{"formula": "θ-alumina", "case": "v_{O}-v_{Al}, charge 0, spin 1/2, on the Al site with 4 O at a mean 1.77 Å and the O site with 3 Al at a mean 1.83 Å, about Cs symmetry, nucleus: Al with 4 O at 1.75 to 1.80 Å, 4.32 Å from the atom with the most spin, mean of 2 alike", "xc": "HSE06", "quadrupole coupling eQVzz/h of ²⁷Al [MHz]": 5.51, "field-gradient asymmetry η": 0.76, "net spin on the atom (in its Voronoi cell) [electrons]": 0.000}
{"formula": "2H-aluminum nitride", "case": "Si_{N} defect, charge 0, spin 1/2, about C1 symmetry, nucleus: Al with 4 N at 1.87 to 1.90 Å, 4.84 Å from the atom with the most spin, mean of 2 alike", "xc": "r2SCAN on HSE06 geometries", "remark": "the sign means little, as η is near 1", "quadrupole coupling eQVzz/h of ²⁷Al [MHz]": 2.12}